First-principles data

Calculations on an O atom (bonded to 1 In, 1 Ga and 1 Zn; 3.78 Å from the defect) at interstitial H (charge -1; as a hydroxyl; nearest metals Ga at 2.3 Å, Ga at 2.4 Å, Ga at 3.0 Å, Ga at 3.0 Å and Ga at 3.1 Å) in amorphous InGaZnO4 of low density (5.53 g/cm³) with DFT-r2SCAN (remark: not checked against measurements; a learned potential made the glass; metals trap two of the electrons, and in HSE06 such forms are almost never as stable as charge +1; includes a lasting rearrangement of the glass; without the cell's charged background, about 0.2 eV higher per unit of positive charge; with the core hole its sign may differ) yield an O 1s XPS binding energy shift (initial-state approximation) referenced to the mean of all O sites in the defect-free film of 0.35 eV and a ΔEB(O 1s, initial state) with respect to the same site in the defect-free cell of 0.67 eV.